Ga4CdP4Se (space group R3m, no. 160), uniaxially strained by +1% along [0001], zero transverse strain by DD-r2SCANH → calculated min. direct gap 2.200 eV
BeNaAs (space group P-6m2, no. 187) by HSE06 → calculated min. direct gap 1.973 eV
LiTaN2 (space group I-42d) by PBE0-1/3 → calculated min. direct gap 4.758 eV
ZrSe2Br2 (space group C2/m, no. 12) by DD-RSH-CAM+SOC → calculated min. direct gap 2.539 eV
BSF (space group P21/m, no. 11) by HSE06+D3 → calculated min. direct gap 4.193 eV
SrMg2Hf2O7 (space group I4/mmm) by DD-RSH-CAM → calculated min. direct gap 7.573 eV
Cs3Fr3H2F4 (space group C2/m, no. 12) by r²SCAN → calculated min. direct gap 3.365 eV
cesium hexafluorobromate (space group R-3m, no. 166), +2.25% (11-20) biaxial strain by SG4 → calculated min. direct gap 4.007 eV